DFT results

1. Rh₆PtCu (space group C2/m, no. 12): r2SCAN spectral width of the hyperbolic regime 0.00 eV, average imaginary part of the interband relative permittivity (800–2500 nm) 135